formula; symmetry; case; theory; remark; surface formation energy [J m⁻²]
ordered Ba0.5Sr0.5Te; P4/mmm; (110)-oriented surface, thickness t = 13.6 Å; MS0; -; 0.27
ordered HgS0.4Te0.6; I-4m2; (100)-oriented surface, thickness t = 8.9 Å; DFT-LDA; doubtful: it includes the strain energy of another functional's geometry; 0.26
In-Ga-Bi compound In6GaBi2; C2/m; (001)-oriented surface, thickness t = 7.9 Å; r2SCAN+D4+SOC; doubtful: it includes the strain energy of another functional's geometry; 0.39
V-Pd-Au compound VPd5Au2; I4/mmm; (100)-oriented surface, thickness t = 3.9 Å; PET-OMat-S (machine-learned potential); -; 1.37